Computed values

ωB97X-D3(BJ) gives the gas-phase silylation Ni(dmap)2 + Si2H6 → Ni(SiH3)(dmap) + SiH3OCH(CH2N(CH3)2)(CH3) (dmap: 1-dimethylamino-2-propoxide) a d(Ni-O) for the reacting bond of reactant 1 of 1.84 angstrom, a Ni–O Mayer bond order in the first reactant (reacting bond) of 1.19, a Hirshfeld atomic charge on nickel in reactant 1 of 0.17 e, a reactive silicon–silicon bond length in the second reactant of 2.33 angstrom, a Si-Si Mayer bond order (reacting bond, second reactant) of 0.95 and a Hirshfeld partial charge on Si at the reaction site of the second reactant of 0.2 e. r²SCAN on HSE06 geometries predicts that Co_Ti in tetragonal strontium titanate in #140 (+1 charge state, S = 1, near-C1 symmetry) (remark: a lower, rearranged state exists; some of the distortion may be the host's own) has a total spin population on the Co atoms of 1.40 electrons, a total spin population on the O atoms of 0.61 electrons, a total spin population on the Sr atoms of 0.01 electrons and a total spin population on the Ti atoms of -0.02 electrons. PW6B95-D3(BJ)//ωB97X-D3(BJ) predicts that the gas-phase addition MoO2(acac)2 + BH3 → MoH(O)(BH2O)(acac)2 (acac: acetylacetonate) (remark: not checked against measurements) has an enthalpy change from reactants to products at 298 K of -63.5 kJ mol⁻¹. r2SCAN gives the O recoil in InGaZnO₄ (IGZO) (layered Ga/Zn-ordered structure (b < a < c), PKA bonded to 2 Ga and 2 Zn, 182-atom supercell at 0 K, recoil along [1 -0.3 -0.75], 42° from aiming at a bonded neighbour, passing 0.3 Å from the O atom 2.6 Å ahead, one trajectory after a 24.8 eV recoil) (remark: not checked against measurements) a total formation energy of the relaxed residual defects of 5.97 eV. PBE0-D3(BJ)//ωB97X-D3(BJ) predicts that the gas-phase dissociative ionization e⁻ + Co(acac)(CO) → Co(CO)⁺ + acac + 2 e⁻ (acac: acetylacetonato) (remark: not checked against measurements) has a thermodynamic threshold (T = 0 K) of 11.32 eV. HSE06 ΔSCF on r²SCAN+rVV10 geometries predicts that a C atom (bonded to 2 H, C and Zn) of intact adsorbed ZnEt2 on hydroxylated m-ZrO₂(-111) at a bridging OH coverage of 4.5 nm⁻² (surface coverage 0.75 nm⁻²) (remark: not checked against measurements; a bond of the surface opens) has a carbon 1s core-level binding energy shift relative to C with 2 H, C and Zn neighbours in gaseous diethylzinc of -1.50 eV. LAK ΔSCF on r²SCAN geometries predicts that an O atom (bonded to 2 Hf at 2.08 to 2.10 Å and 2 Mo at 2.15 to 2.23 Å; 2.9 Å from the defect's centre; 1.8 Å into the monoclinic HfO2(010) from the electrode's outer plane) at N on O's site (1.4 Å outside the electrode's outer plane) in a stack of Mo(110)/m-HfO₂(010)/Mo(110) MIM stack (remark: atoms' shifts narrowly missed their lab check; one small model of the interface; the shift's zero is unsure by a few tenths of an eV) has an oxygen 1s core-electron binding energy relative to its average between 3 and 5.5 Å from the metal in defect-free monoclinic HfO₂(010) of -0.34 eV. r2SCAN predicts that an O atom (bonded to 2 In and 2 Zn; to 2 In and 1 Zn without the defect; 2.82 Å from the defect) at interstitial H (charge -1; as a hydroxyl; nearest metals Zn at 2.4 Å, Ga at 2.5 Å, Zn at 2.6 Å, Ga at 2.6 Å and In at 3.1 Å) in a-In–Ga–Zn–O with cation ratio In:Ga:Zn = 1:4:1 (remark: such values missed their lab check; a learned potential made the glass; metals trap two of the electrons, and in HSE06 such forms are almost never as stable as charge +1; includes a lasting rearrangement of the glass) has a C_Q (e²qQ/h) of ¹⁷O of 3.54 MHz and a quadrupolar asymmetry of 0.54. r²SCAN-D4/SMD//B3LYP-D4 predicts that HF-mediated Si–O bond scission in the SiO₂ model cluster Si(OH)₃-OSi(OH)₃ in water (6 additional explicit water molecules, 1 M etchant, associative mechanism) (remark: this method missed its lab check) has a Gibbs free energy barrier at 25 °C (largest rise from the reactants or any preceding minimum) of 37.4 kJ mol⁻¹ and a log₁₀(k_TST/s⁻¹) per bond (25 °C, [etchant] = 1 M) of 6.2. harmonic transition-state theory on rev-vdW-DF2 predicts that the reaction Cu(hfac)(cod)* → Cu(cod)* + hfac* on Al/Cu-terminated θ-CuAl2(101) (cod: 1,5-cyclooctadiene, hfac: hexafluoroacetylacetonate) (remark: this method missed its lab check on barriers; the surface itself rearranges; it probably has a faster way to split) has a log10 of the reverse rate constant in s⁻¹ at 300 °C, per site at unit coverages of 5.5. RPBE on rescaled r²SCAN geometries gives S bound to the Ti vacancy in TiC (titanium carbide) in #225 (S in a Ti vacancy surrounded by 5 Ti and 6 C, C host atoms displaced from ideal sites, vacancy creation included, S supplied from S₂ gas, removed Ti to pure Ti) (remark: not checked against measurements) a heat of solution without zero-point correction of 4.74 eV and a ZPE-corrected solution energy (ZPE from r2SCAN) of 4.79 eV. r²SCAN+rVV10//rev-vdW-DF2 predicts that the reaction Mo(CH2CHCH2)Cp(CO)2* → Mo(CH2CCH2)Cp(CO)2* + H* on Mo(321) precovered with 10.8 H per nm² (1.67 nm² cell) (remark: the same calculation in rev-vdW-DF2 missed its lab check on clean surfaces' barriers; an adsorbate's ring lies on the surface, and has nearly left its metal; the barrier may be too low, as DFT didn't follow the whole path) has an intrinsic activation energy of the surface step, from the adsorbed reactant of 0.25 eV.